DFT results

| compound | symmetry | functional | remark | energy of formation [eV/atom] | experiment |
|---|---|---|---|---|---|
| InAl$_{3}$N$_{3}$As | Pm | optB88-vdW | doubtful: it includes the strain energy of another functional's geometry | -0.90 | - |
| MoSi | Pm$\bar{3}$m | DFT (r2SCAN) | - | -0.04 | - |
| HfZn$_{7}$ | Fm$\bar{3}$m | PET-OMat-S (machine-learned potential) | - | -0.01 | - |
| MgCd$_{2}$Hg$_{2}$Se$_{5}$ | I$\bar{4}$m2 | optB86b-vdW | - | -0.52 | - |
| MgGa2SiN4 | Pmm2 | DFT (LDA) | - | -1.01 | - |
| InGaAsP | I2$_{1}$2$_{1}$2$_{1}$ | r2SCAN+D3(BJ) | doubtful: it includes the strain energy of another functional's geometry | -0.41 | - |
| RuAl7 | Cmmm | PET-MAD-S 1.6 (machine-learned potential) | - | -0.21 | - |
| Cs$_{2}$RuBrCl$_{5}$ | I4mm | DFT (LDA) | doubtful: it includes the strain energy of another functional's geometry | -1.41 | - |
| Hg3CdSSe3 | R3m | MS1 | doubtful: it includes the strain energy of another functional's geometry | -0.11 | - |
| Hf$_{6}$N$_{2}$O | P$\bar{3}$1m | rMS-RPBEl | - | -1.32 | - |
| Zr$_{6}$Ti$_{4}$CuAg | I4/mmm | hybrid DFT (HSE06) | - | 0.03 | - |
| ScSH | P$\bar{6}$m2 | DFT (PBEsol) | - | -1.52 | - |
| In$_{2}$GaAlSb$_{4}$ | Pm | PET-OMat-S (machine-learned potential) | - | -0.11 | - |
| Zn2In3GaO8 | R-3m | DFT (r2SCAN) | - | -1.79 | - |
| BaMg$_{2}$S$_{3}$ | Immm | DFT (r2SCAN) | - | -1.92 | - |
| Hf$_{2}$ZrCuN | P4/mmm | PET-OMat-S (machine-learned potential) | - | -0.73 | - |
| Sn$_{2}$SSe$_{2}$Te | P3m1 | LAK | doubtful: it includes the strain energy of another functional's geometry | -0.24 | - |
| AgSO$_{4}$ | P$\bar{1}$ | MACE-MPA-0 (machine-learned potential) | - | -1.09 | - |
| Au3Ag3Al2 | P-62m | PET-OMAD-S (machine-learned potential) | - | -0.22 | - |
| Mg$_{2}$AsN$_{3}$ | Cmc2$_{1}$ | DFT (PBEsol) | - | -0.57 | - |
| Sr$_{3}$Ga$_{2}$S$_{6}$ | I4/mmm | SCAN+rVV10 | - | -1.61 | - |
| TaTiSi$_{2}$C$_{4}$ | P3m1 | SG4 | - | -0.04 | - |
| Mn$_{3}$N | P$\bar{6}$m2 | DFT (PBEsol) | - | -0.40 | Mn3N (phase not stated): formation enthalpy -31.2 kcal/mol, or -0.338 eV/atom (298 K) |
| CaB$_{2}$SiS$_{6}$ | P1 | MACE-MPA-0 (machine-learned potential) | - | -0.77 | - |